a-Sb-Te-Ge (35 at.% Te and 17 at.% Ge, balance Sb)
functional: r2SCAN with HSE06's shift
remark: a learned potential made the glass; this method failed a lab check: Tauc gap, between like materials
calculated Tauc band gap: 0.253 eV

amorphous indium tin zinc silicon oxide (Sn/(In+Sn+Zn+Si) = 0.24, Zn/(In+Sn+Zn+Si) = 0.14, Si/(In+Sn+Zn+Si) = 0.08)
functional: r2SCAN+rVV10
remark: a learned potential made the glass
mass density ρ$_m$: 6.327 g/cm^3
Young's modulus: 111 GPa
⟨CN_cation⟩: 5.37
average distance between bonded atoms: 2.085 Å
energy of formation from the elements: -1.86 eV/atom

amorphous Hf77Al23 oxynitride with 43% N
functional: r2SCAN meta-GGA
remark: a learned potential made the glass
static dielectric constant: 21.8

a-S-Ga-Sb (13 at.% Ga and 7 at.% Sb, balance S)
functional: r2SCAN+rVV10
remark: a learned potential made the glass
mass density ρ$_m$: 2.799 g/cm^3
Young's modulus: 18.8 GPa
average distance between bonded atoms: 2.244 Å
energy of formation from the elements: -0.176 eV/atom

a-SiYAlON (22.8 at.% Si, 11.6 at.% Y, 5.6 at.% Al, 37.2 at.% O and 22.8 at.% N)
functional: HSE06 hybrid DFT
remark: a learned potential made the glass
calculated E$_g$ (with band tails): 4.42 eV

a-Se-Si-Ag (25 at.% Si and 21 at.% Ag, balance Se)
functional: r2SCAN with HSE06's shift
remark: a learned potential made the glass
n at 1550 nm: 2.566

amorphous aluminum magnesium lanthanum silicon oxide (Mg/(Al+Mg+La+Si) = 0.33, La/(Al+Mg+La+Si) = 0.12, Si/(Al+Mg+La+Si) = 0.05)
functional: r2SCAN meta-GGA
remark: a learned potential made the glass
form. energy: -3.106 eV/atom

amorphous aluminum hafnium niobium silicon oxide (Hf/(Al+Hf+Nb+Si) = 0.27, Nb/(Al+Hf+Nb+Si) = 0.2, Si/(Al+Hf+Nb+Si) = 0.11)
functional: r2SCAN meta-GGA
remark: a learned potential made the glass
static dielectric constant: 13.0

a-Zr-Hf-Si-O (cation ratio Zr:Hf:Si = 81:14:5)
functional: r2SCAN with HSE06's shift
remark: a learned potential made the glass
calculated Tauc band gap: 5.02 eV
n at 633 nm: 2.180

a-HfSiAlON (31 at.% Hf, 2.9 at.% Si, 2.2 at.% Al, 49.9 at.% O and 14.1 at.% N)
functional: r2SCAN with HSE06's shift
remark: a learned potential made the glass
calculated Tauc band gap: 3.98 eV
n at 633 nm: 2.201

a-Se-As-S (27 at.% As and 8 at.% S, balance Se)
functional: r2SCAN+rVV10
remark: a learned potential made the glass
mass density ρ$_m$: 4.226 g/cm^3
Young's modulus: 14.0 GPa
CN_avg: 2.27
average distance between bonded atoms: 2.389 Å
energy of formation from the elements: 0.00708 eV/atom

amorphous hafnium silicon aluminum oxide (Si/(Hf+Si+Al) = 0.34, Al/(Hf+Si+Al) = 0.11)
functional: r2SCAN meta-GGA
remark: a learned potential made the glass
static dielectric constant: 10.6

amorphous silicon aluminum hafnium oxide (Al/(Si+Al+Hf) = 0.31, Hf/(Si+Al+Hf) = 0.29)
functional: r2SCAN with HSE06's shift
remark: a learned potential made the glass
calculated Tauc band gap: 6.21 eV
n at 633 nm: 1.709

amorphous Sn35In26Ga24Si15 oxide
functional: r2SCAN meta-GGA
remark: a learned potential made the glass
static dielectric constant: 12.2

amorphous tantalum barium zirconium oxide (Ba/(Ta+Ba+Zr) = 0.25, Zr/(Ta+Ba+Zr) = 0.21)
functional: r2SCAN+rVV10
remark: a learned potential made the glass
mass density ρ$_m$: 6.721 g/cm^3
Young's modulus: 75.6 GPa
⟨CN_cation⟩: 6.43
average distance between bonded atoms: 2.276 Å
energy of formation from the elements: -3.27 eV/atom

a-Zr-Ti-O (cation ratio Zr:Ti = 81:19)
functional: r2SCAN with HSE06's shift
remark: a learned potential made the glass
calculated Tauc band gap: 4.54 eV
n at 633 nm: 2.221

amorphous zirconium scandium oxide (Zr$_{0.82}$Sc$_{0.18}$O$_{1.91}$)
functional: r2SCAN+rVV10
remark: a learned potential made the glass
mass density ρ$_m$: 5.270 g/cm^3
Young's modulus: 143 GPa
⟨CN_cation⟩: 6.51
average distance between bonded atoms: 2.131 Å
energy of formation from the elements: -3.69 eV/atom

a-HfZrScON (33 at.% Hf, 3.5 at.% Zr, 2.3 at.% Sc, 30.6 at.% O and 30.6 at.% N)
functional: r2SCAN+rVV10
remark: a learned potential made the glass
mass density ρ$_m$: 9.424 g/cm^3
Young's modulus: 157 GPa
⟨CN_cation⟩: 5.91
average distance between bonded atoms: 2.145 Å
energy of formation from the elements: -2.69 eV/atom

a-Sb-Se-Te (35 at.% Se and 25 at.% Te, balance Sb)
functional: r2SCAN with HSE06's shift
remark: a learned potential made the glass
n at 1550 nm: 4.098

a-Se-Ge-Sb-Si (23 at.% Ge, 18 at.% Sb and 18 at.% Si, balance Se)
functional: r2SCAN with HSE06's shift
remark: a learned potential made the glass; this method failed a lab check: Tauc gap, between like materials
calculated Tauc band gap: 0.869 eV

amorphous titanium niobium tantalum oxide (Nb/(Ti+Nb+Ta) = 0.36, Ta/(Ti+Nb+Ta) = 0.16)
functional: r2SCAN with HSE06's shift
remark: a learned potential made the glass
calculated Tauc band gap: 4.12 eV
n at 633 nm: 2.264

a-AlSiON (29.1 at.% Al, 10.2 at.% Si, 54 at.% O and 6.7 at.% N)
functional: r2SCAN with HSE06's shift
remark: a learned potential made the glass
calculated Tauc band gap: 5.45 eV
n at 633 nm: 1.687

amorphous Si81B14Ca5 oxynitride with 25% N
functional: r2SCAN+rVV10
remark: a learned potential made the glass
mass density ρ$_m$: 2.404 g/cm^3
Young's modulus: 88.1 GPa
⟨CN_cation⟩: 3.88
average distance between bonded atoms: 1.686 Å
energy of formation from the elements: -2.38 eV/atom

amorphous Zr36Hf26Nb23Sr15 oxide
functional: r2SCAN+rVV10
remark: a learned potential made the glass
mass density ρ$_m$: 6.089 g/cm^3
Young's modulus: 111 GPa
⟨CN_cation⟩: 6.38
average distance between bonded atoms: 2.170 Å
energy of formation from the elements: -3.45 eV/atom

a-B:H (28 at.% H, 2.080 g/cm3)
functional: r2SCAN+rVV10
remark: a learned potential made the glass
Young's modulus: 240 GPa
CN_avg: 6.21
average distance between bonded atoms: 1.763 Å
energy of formation from the elements: 0.127 eV/atom
hydrostatic pressure P: 13 GPa

amorphous Zn54Al31Ga15 oxide
functional: r2SCAN+rVV10
remark: a learned potential made the glass
mass density ρ$_m$: 4.545 g/cm^3
Young's modulus: 101 GPa
⟨CN_cation⟩: 4.21
average distance between bonded atoms: 1.902 Å
energy of formation from the elements: -2.20 eV/atom

amorphous tin zinc gallium hafnium oxide (Zn/(Sn+Zn+Ga+Hf) = 0.29, Ga/(Sn+Zn+Ga+Hf) = 0.23, Hf/(Sn+Zn+Ga+Hf) = 0.15)
functional: r2SCAN with HSE06's shift
remark: a learned potential made the glass
n at 633 nm: 2.002

amorphous As29Si12Se59
functional: r2SCAN meta-GGA
remark: a learned potential made the glass
static dielectric constant: 8.22

amorphous Ti59Al18Zr18Si5 oxide
functional: r2SCAN with HSE06's shift
remark: a learned potential made the glass
calculated Tauc band gap: 4.14 eV
n at 633 nm: 2.187

a-Te-P (15 at.% P, balance Te)
functional: r2SCAN with HSE06's shift
remark: a learned potential made the glass; this method failed a lab check: Tauc gap, between like materials
calculated Tauc band gap: 0.505 eV

amorphous hafnium aluminum tantalum oxide (Al/(Hf+Al+Ta) = 0.23, Ta/(Hf+Al+Ta) = 0.07)
functional: r2SCAN with HSE06's shift
remark: a learned potential made the glass
calculated Tauc band gap: 5.21 eV
n at 633 nm: 2.004

a-Sb-Te-Ga-Si (31 at.% Te, 15 at.% Ga and 13 at.% Si, balance Sb)
functional: r2SCAN with HSE06's shift
remark: a learned potential made the glass; this method failed a lab check: Tauc gap, between like materials
calculated Tauc band gap: 0.505 eV